First-principles data

Within r2SCAN+rVV10, Mo(CO)6 adsorbed on a full inhibitor layer of hexanethiol (bound by HexSH → C6H13S* + ½ H2; 5.6 per nm²), less one molecule per cell, on clean TiN(100) (simulation cell cross-section 1.78 nm²) (remark: not checked against measurements) is found to have a molecular adsorption energy (negative if bound) of -0.55 eV.
Mo(CO)6 adsorbed on chlorinated monoclinic HfO2(-111), with 2.3 terminal Cl and 6.9 bridging Cl per nm² (1.31 nm² cell, gas at 10 Pa) was studied in transition-state theory on rev-vdW-DF2//r2SCAN+rVV10 (remark: not checked against measurements; includes the strain of a crowded layer), where its log10 of the equilibrium fractional coverage by the intact molecule, ignoring reactions (250 °C) equals -9.9.
Si(NCO)4 adsorbed on a full inhibitor layer of (dimethylamino)trimethylsilane (bound by SiMe3(NMe2) + H* → SiC3H9* + C2H7N; 0.7 per nm²) on SiOCH model surface of methylated a-SiO2 (2.8 Si-CH3/nm², 1.4 OH/nm²) (simulation cell cross-section 1.45 nm²) was studied in transition-state theory on optB88-vdW//r2SCAN+rVV10 (remark: not checked against measurements; one patch of a glass that a learned potential made; the slab may have a lower form; with estimated vibrations), where its Arrhenius activation energy of molecular desorption (250 °C) equals 0.85 eV, its log10 of the rate constant of molecular desorption in s⁻¹ (150 °C) equals 7.6, its log10 of the rate constant of molecular desorption in s⁻¹ (250 °C) equals 9.5 and its log10 of the rate constant of molecular desorption in s⁻¹ (350 °C) equals 10.9.
Within r2SCAN+rVV10, the reaction [C6H12BO2]* + HfCl4 → Cl* + [C6H12BO2]HfCl3* at a full inhibitor layer of pinacolborane (bound by HBpin → BC6H12O2* + ½ H2; 2.7 per nm²) on bare (110) face of tungsten (simulation cell cross-section 1.48 nm²) is found to have a Bader charge of the reacting W atom at the transition state of 0.02 e, a Bader charge of the reacting B atom at the transition state of 1.02 e, a Bader charge of the reacting Hf atom at the transition state of 2.03 e and a Bader charge of the reacting Cl atom at the transition state of -0.68 e.
Si(NCO)4 adsorbed on bare (111) face of copper (simulation cell cross-section 0.88 nm²) was studied in r2SCAN+rVV10, where its molecular adsorption energy (negative if bound) equals -0.80 eV.
Bis(cyclopentadienyl)dimethylhafnium adsorbed on a full inhibitor layer of trimethoxy(propyl)silane (bound by Si(nPr)(OMe)3 → SiC6H15O3* + ½ H2; 1.9 per nm²), less one molecule per cell, on bare (0001) face of ruthenium (1.57 nm² surface unit cell, gas-phase pressure of 10 Pa) was studied in transition-state theory on r2SCAN+rVV10 (remark: not checked against measurements; with estimated vibrations), where its log10 of the equilibrium fractional coverage by the intact molecule, ignoring reactions (250 °C) equals 0.0.